C (Fd-3m), Ir on C's site, charge +1
functional: r2SCAN
on-site force constant of Ir (in any direction): 55.7 eV/Å²